Calculated properties

α-Al2O3 [R-3c, no. 167], calcium–gallium complex (Ca_{Al}–Ga_{Al}), charge 0, spin 1/2, about C1 symmetry, nucleus: Al with 6 O at 1.81 to 2.03 Å, 2.0 Å from the atom with the most spin / r²SCAN on HSE06 geometries / quadrupole coupling eQVzz/h of ²⁷Al 4.80 MHz / net spin on the atom (in its Voronoi cell) -0.007 electrons
aluminum nitride (AlN), potassium on the aluminum site, charge -1, spin 1/2, about Cs symmetry, nucleus: Al with 4 N at 1.87 to 1.90 Å, 4.48 Å from the atom with the most spin, mean of 2 alike / HSE06 hybrid DFT (remark: the sign means little, as η is near 1) / quadrupole coupling eQVzz/h of ²⁷Al -2.80 MHz / field-gradient asymmetry η 0.93